First-principles data

Calculations on the (100) surface of Ca6GaAl [I4/mmm] (10.5 Å film) with HISS (remark: doubtful: it includes the strain energy of another functional's geometry) yield a surface formation energy of 0.55 J m⁻².